r2SCAN+rVV10+SOC gives an intermetallic SrRhZn(100) slab (P4/nmm) (11.2 Å film) a specific surface energy of 1.07 J m⁻².

DFT (PBEsol) gives TiSi3O8 (Immm) a bulk modulus B0 of 272 GPa.

SevenNet-0 (machine-learned potential) gives TlSbTeO6 (P312) an average volume per atom of 17.3 Å³ per atom.

DFT (r2SCAN) gives the (110) surface of TaWSi4 (P4/mmm) (6.8 Å film) a near-Fermi-level density of states (DOS, window half-width ≈ 0.2 eV) of 0.660 states/eV per atom.

r2SCAN+SOC gives intermetallic AgCu2Al (Pmmn) a formation enthalpy of -0.08 eV per atom.

DFT (PBEsol) predicts that Pd6SiSb2 (P-62m) has a formation enthalpy of -0.56 eV per atom.

PET-OMat-S (machine-learned potential) predicts that Ag incorporated on the Mg sublattice (AgMg) in MgHgSi2P4 (I-4) (1 in 8) has a substitution energy E_sub of 1.52 eV.

DFT (r2SCAN) gives an intermetallic BaMgAg(100) slab (I4/mmm) (9.4 Å film) a work function φ of 2.63 eV.

DFT (PBEsol) predicts that intermetallic CuIn4 (P4/nbm) has a unit-cell parameter a of 6.251 Å, a c-axis length of 5.769 Å, a calculated density of 7.702 g/cm3, a mean nearest-neighbour distance of 2.732 Å and a shortest nearest-neighbor distance of 2.732 Å.

DFT (PBEsol) gives neutral B at an interstitial site (B(i)) in La2Pd4GaAs3 (lanthanum palladium gallium arsenide) (P-4m2) (30-atom cell, from the pure elements) a defect formation energy of 2.31 eV.

WC gives Pd3Te (palladium telluride) (I-4) a near-Fermi-level density of states (DOS, window half-width ≈ 0.4 eV) of 0.445 states/eV per atom.

DFT (PBEsol) gives intermetallic PdAuSn (I4mm) a formation enthalpy of -0.32 eV per atom.

DFT (PBEsol) gives a (110) slab of TaMoN (tantalum molybdenum nitride) (P4/nmm) (4.3 Å film) a specific surface energy of 2.49 J m⁻².

r2SCAN+rVV10 gives neutral antisite B on the Si sublattice (BSi) in Fe6BSi2 (P31m) (27-atom cell, from the pure elements) a defect formation energy of 0.72 eV.

GAM gives neutral B at an interstitial site (B(i)) in K2TiRuO6 (potassium titanium ruthenium oxide) (Fm-3m) (40-atom cell) a near-Fermi-level density of states (DOS, window half-width ≈ 0.4 eV) of 0.452 states/eV per atom.

WC predicts that a Zr2Ti2CN3(11-20) slab (R3m) (4.7 Å film) (remark: doubtful: it includes the strain energy of another functional's geometry) has a specific surface energy of 3.23 J m⁻².